Computed values

| compound | system | method | remark | result |
|---|---|---|---|---|
| anatase TiO<sub>2</sub> supercell of 16 formula units with 1 B and 1 Ta substituting for Ti | most stable of the configurations tested, unstressed, P1 space group | r2SCAN+rVV10 | not checked against measurements | Ta effective coordination number 5.6; maximum deviation of tantalum from its ideal crystallographic position 0.15 angstrom; mean distance between boron and its coordinating neighbours 1.379 angstrom; length of the shortest bond to any boron atom 1.360 angstrom; B effective coordination number 3; maximum deviation of boron from its ideal crystallographic position 1.12 angstrom |
| cation-codoped polar orthorhombic ZrO<sub>2</sub> containing Sr (6.25% of cation sites) and Ta (12.5% of cation sites) | stress-free, Zr<sub>26</sub>Ta<sub>4</sub>Sr<sub>2</sub>O<sub>64</sub> SQS supercell, one configuration | r2SCAN+rVV10 | - | effective coordination number of tantalum 6.4; average bond length l<sub>av</sub> of Ta 2.039 angstrom; effective coordination number of zirconium 6.6; average bond length l<sub>av</sub> of Zr 2.142 angstrom; effective coordination number of strontium 6.9; average bond length l<sub>av</sub> of Sr 2.398 angstrom |